compound & space group & case & functional & remark & result \\
\hline
θ-tantalum nitride & #187 & F atom occupying a N lattice site (F_N), 1/18 substitution & r²SCAN & - & D(E) averaged from about 0.4 eV below to about 0.4 eV above EF 0.140 states/eV per atom \\
SnFe2Ba3O9 & #123 & Cr atom occupying a Fe lattice site (Cr_Fe), 1/4 substitution & GGA-PBEsol & doubtful & D(E) averaged from about 0.4 eV below to about 0.4 eV above EF 0.219 states/eV per atom; spin polarisation in the vicinity of the Fermi level -43.95 %; net μ_spin per cell 10.36 μ_B; maximum local spin moment 3.363 μ_B \\
CaCu4Si3 & P4/mmm & neutral Cu vacancy, 32-atom cell & HISS & - & D(E) averaged from about 0.4 eV below to about 0.4 eV above EF 0.290 states/eV per atom \\
Sc3Ir2In3 & P-62m & - & HSE06 & - & D(E) averaged from about 0.4 eV below to about 0.4 eV above EF 0.474 states/eV per atom \\
BiAs3 & R-3m & neutral Bi vacancy, 32-atom cell & HLE17 & - & D(E) averaged from about 0.4 eV below to about 0.4 eV above EF 0.276 states/eV per atom \\
PtNi & #12 & Co atom occupying a Ni lattice site (Co_Ni) (next to 4 Ni and 8 Pt), 1/16 substitution & r²SCAN+rVV10 & - & D(E) averaged from about 0.4 eV below to about 0.4 eV above EF 0.998 states/eV per atom; spin polarisation in the vicinity of the Fermi level -54.23 %; net μ_spin per cell 20.04 μ_B; maximum local spin moment 2.182 μ_B \\
SnGa2Y3Ge & #8 & - & r²SCAN+D3(BJ) & - & D(E) averaged from about 0.4 eV below to about 0.4 eV above EF 0.524 states/eV per atom; energy of mixing ΔE_mix (reference states: Y3Ga2Ge2 and Y3Ga2Sn2, both in space group C2/m) 6.140 meV per atom \\
Sr7Pd2Ag2 & Imm2 & neutral Ag vacancy (7-fold site), 33-atom cell & SOGGA & - & D(E) averaged from about 0.4 eV below to about 0.4 eV above EF 0.631 states/eV per atom \\
Mg2Sc3Ni3 & P63/mcm & neutral Sc-on-Mg antisite, 32-atom cell & LDA & - & D(E) averaged from about 0.4 eV below to about 0.4 eV above EF 0.845 states/eV per atom \\
Zn4LaMg8 & #139 & In atom occupying a Zn lattice site (In_Zn) (site 1 of 2), 1/16 substitution & HSE06 & doubtful & D(E) averaged from about 0.4 eV below to about 0.4 eV above EF 0.258 states/eV per atom \\
Ga3Al2P2Sb3 & R3m & - & MS1 & - & D(E) averaged from about 0.4 eV below to about 0.4 eV above EF 0.035 states/eV per atom \\
Ca5Si2Bi & Fmmm & - & OFR2 & - & D(E) averaged from about 0.4 eV below to about 0.4 eV above EF 0.311 states/eV per atom \\
W2Ta3TiN6 & #156 & - & r²SCAN & - & D(E) averaged from about 0.4 eV below to about 0.4 eV above EF 0.312 states/eV per atom; spin polarisation in the vicinity of the Fermi level -18.32 %; maximum local spin moment 0.301 μ_B \\
Ga4AlPSb4 & R3m & Si substituting for Ga (site 3 of 4), 1 in 12 & GGA-PBEsol & doubtful: it relaxed to a cell whose proportions differ from the given one's by over 8% & D(E) averaged from about 0.4 eV below to about 0.4 eV above EF 0.185 states/eV per atom \\
Al2CuAg3 & #156 & Zn atom occupying an Al lattice site (Zn_Al) (site 2 of 2), 1/8 substitution & HSE06 & - & D(E) averaged from about 0.4 eV below to about 0.4 eV above EF 0.228 states/eV per atom \\
Fe4MnB2P & #69 & Cr atom occupying a Mn lattice site (Cr_Mn), 1/4 substitution & HSE06 & - & D(E) averaged from about 0.4 eV below to about 0.4 eV above EF 0.308 states/eV per atom; spin polarisation in the vicinity of the Fermi level -21.84 %; net μ_spin per cell 47.08 μ_B; maximum local spin moment 3.053 μ_B \\
IrMn2N & #187 & Fe atom occupying a Mn lattice site (Fe_Mn), 1/18 substitution & GGA-PBEsol & - & D(E) averaged from about 0.4 eV below to about 0.4 eV above EF 1.001 states/eV per atom \\
Sc3S4 & #65 & - & LDA & - & D(E) averaged from about 0.4 eV below to about 0.4 eV above EF 0.256 states/eV per atom \\
Ba2ZnAl7 & P-4m2 & Y substituting for Ba, 1 in 8 & GGA-PBEsol & - & D(E) averaged from about 0.4 eV below to about 0.4 eV above EF 0.287 states/eV per atom \\
Pd3V13 & #38 & neutral vanadium monovacancy (v_V) (site 1 of 7), 32-atom simulation cell & r²SCAN & - & D(E) averaged from about 0.4 eV below to about 0.4 eV above EF 1.071 states/eV per atom \\
Sn5Ni5NbZr4 & #160 & Cd atom occupying a Sn lattice site (Cd_Sn) (site 5 of 5), 1/15 substitution & rev-vdW-DF2 & - & D(E) averaged from about 0.4 eV below to about 0.4 eV above EF 0.277 states/eV per atom \\
PtCo5TaTi & #25 & Zr atom occupying a Ta lattice site (Zr_Ta), 1/4 substitution & GGA-PBEsol & - & D(E) averaged from about 0.4 eV below to about 0.4 eV above EF 1.128 states/eV per atom \\
BaMn2As2O & P4/mmm & neutral Mn vacancy, 24-atom cell & HSE06 & - & D(E) averaged from about 0.4 eV below to about 0.4 eV above EF 0.262 states/eV per atom; spin polarisation in the vicinity of the Fermi level 1.92 %; net μ_spin per cell 4.713 μ_B; maximum local spin moment 3.822 μ_B \\
MgLiAg2Sc4 & #38 & - & r²SCAN & - & D(E) averaged from about 0.4 eV below to about 0.4 eV above EF 0.933 states/eV per atom \\
InCo4Mn & #216 & - & rMS-RPBEl & - & D(E) averaged from about 0.4 eV below to about 0.4 eV above EF 0.918 states/eV per atom; spin polarisation in the vicinity of the Fermi level -55.74 %; maximum local spin moment 3.725 μ_B \\
Pt2Zr2Sr & #139 & neutral Pt monovacancy (V_Pt), 25-atom simulation cell & r²SCAN & - & D(E) averaged from about 0.4 eV below to about 0.4 eV above EF 0.674 states/eV per atom \\
Ga2Pt9Y & #123 & neutral Pt monovacancy (V_Pt) (site 1 of 4), 24-atom simulation cell & r²SCAN & - & D(E) averaged from about 0.4 eV below to about 0.4 eV above EF 0.536 states/eV per atom \\
CrMo2TiC4 & #25 & - & mBEEF & - & D(E) averaged from about 0.4 eV below to about 0.4 eV above EF 0.448 states/eV per atom; spin polarisation in the vicinity of the Fermi level -3.00 %; maximum local spin moment 0.435 μ_B \\
Ti3Se4 & #176 & N atom occupying a Se lattice site (N_Se) (6-fold site), 12.5% N doping & GFN1-xTB (tight binding) & doubtful: it relaxed to a cell whose proportions differ from the given one's by over 8% & D(E) averaged from about 0.4 eV below to about 0.4 eV above EF 2.490 states/eV per atom \\
Mo8V3 & #12 & Cr atom occupying a vanadium lattice site (Cr_V) (site 2 of 2), 1/9 substitution & r²SCAN+rVV10 & - & D(E) averaged from about 0.4 eV below to about 0.4 eV above EF 0.538 states/eV per atom \\
PtNiSi2 & #31 & - & HSE06 & - & D(E) averaged from about 0.4 eV below to about 0.4 eV above EF 0.223 states/eV per atom; Hill-averaged shear modulus GH 81.72 GPa; VRH Young's modulus 214.1 GPa; νH 0.310; isotropic aggregate VP 5.572 km/s; vt (polycrystal) 2.924 km/s \\
YSi3 & #139 & Ta atom occupying an Y lattice site (Ta_Y) (site 1 of 2), 1/8 substitution & PBEsol+U & - & D(E) averaged from about 0.4 eV below to about 0.4 eV above EF 0.393 states/eV per atom \\